{"compound": "t-ZrO2 (101) slab in vacuum (P42/nmc, 5 cation layers)", "system": "indexed on a 3.6 × 3.6 × 5.2 Å cell, with 5 H2O taken up on each face per 45 Å² cell", "method": "LDA on r2SCAN+rVV10 geometries", "remark": "not checked against measurements", "relative energy (references: bulk monoclinic P21/c and free H2O, 0 K) [meV per cation]": -236.6, "energy of the uncleaved crystal above the bulk monoclinic phase (space group P21/c) [meV per cation]": 54.7}
{"compound": "M-phase (P21/c) HfO2 (111) film with 2 layers of metal ions and vacuum on both sides", "system": "with 4 H2O taken up on each face per 49 Å² cell", "method": "one-shot HSE06 on r2SCAN+rVV10 orbitals and geometries", "remark": "not checked against measurements", "relative energy (references: bulk monoclinic P21/c and free H2O, 0 K) [meV per cation]": -50.6}